Simulation summary

With HSE06 hybrid DFT, we obtain for N on Se's site in Na3SiSe4 [P21/c] (site 4e at 0.48 0.15 0.22) a (0/+1) CTL above the VBM of 0.06 eV, a donor ionization energy (0/+1) of 2.67 eV, an acceptor ionization energy (-1/0) of 1.36 eV and a (-1/0) CTL below the CBM of 1.37 eV.
With r2SCAN+rVV10 with HSE06 band edges, we obtain for O vacancy in C3H3InO6 [P63] (site 6c at 0.15 0.54 0.93) (remark: further charges may be stable) a (0/+2) CTL above the VBM of 2.40 eV and a (0/+2) CTL below the CBM of 4.40 eV.
With HSE06 hybrid DFT, we obtain for the K vacancy (V<sub>K</sub>) in KAuI<sub>4</sub>O<sub>12</sub> [C2, monoclinic] (remark: further charges may be stable) an acceptor ionization energy (-1/0) of 0.90 eV and a (-1/0) CTL below the CBM of 2.84 eV.
Calculations on La on Ca's site in CaLaAgTe3 [P21/m] with r2SCAN+rVV10 with HSE06 band edges yield a (0/+1) CTL above the VBM of 1.23 eV and a donor ionization energy (0/+1) of 0.02 eV.
With r2SCAN with HSE06 band edges, we obtain for La on the Sr site (La<sub>Sr</sub>) in Ca<sub>5</sub>SrS<sub>6</sub> [C2/m, monoclinic] (remark: further charges may be stable) a (0/+1) CTL above the VBM of 3.38 eV and a donor ionization energy (0/+1) of 0.05 eV.
With r2SCAN with HSE06 band edges, we obtain for O on P's site in skutterudite IrP3 [Im-3] an acceptor ionization energy (-1/0) of 0.12 eV and a (-1/0) CTL below the CBM of 0.60 eV.
With HSE06 hybrid DFT, we obtain for antisite S on the In sublattice (S<sub>In</sub>) in strontium indium sulfide [Fddd, orthorhombic] (site 32h at 0.09 0 0.95) an acceptor ionization energy (-1/0) of 1.26 eV and a (-1/0) CTL below the CBM of 1.96 eV.
Calculations on antisite Te on the Ga sublattice (Te<sub>Ga</sub>) in Ga<sub>2</sub>GeTe [I-42d, tetragonal] with DD-RSH-CAM yield a (0/+1) CTL above the VBM of 0.25 eV, a donor ionization energy (0/+1) of 1.01 eV, an acceptor ionization energy (-1/0) of 0.59 eV and a (-1/0) CTL below the CBM of 0.67 eV.
With r2SCAN meta-GGA, we obtain for the N-Cl pair (N<sub>i</sub>–Cl<sub>C</sub>) in 4H-silicon carbide an acceptor ionization energy (-1/0) of 2.54 eV.
With HSE06 hybrid DFT, we obtain for Al on the Ti site (Al<sub>Ti</sub>) in titanium orthosilicate [F-43m, cubic] (remark: further charges may be stable) an acceptor ionization energy (-1/0) of 1.06 eV and a (-1/0) CTL below the CBM of 4.79 eV.
Calculations on Zn on Ga's site in alpha-Ga2O3 [R-3c] with HSE06 hybrid DFT yield a (0/+1) CTL above the VBM of 0.52 eV, a donor ionization energy (0/+1) of 4.10 eV, an acceptor ionization energy (-1/0) of 0.78 eV and a (-1/0) CTL below the CBM of 3.84 eV. In experiments on Ga2O3 (β, C2/m), the defect level above the valence band is 0.79 eV (film, for Zn, deep acceptor, Zn on Ga site, Mg-Zn co-doped, optical absorption).
Calculations on S on the N site (S<sub>N</sub>) in VMg<sub>2</sub>N<sub>3</sub> [Cmc2<sub>1</sub>, orthorhombic] (site 8b at 0.15 0.18 0.58) with r2SCAN with HSE06 band edges (remark: further charges may be stable) yield a (0/+1) CTL above the VBM of 2.27 eV and a donor ionization energy (0/+1) of 0.79 eV.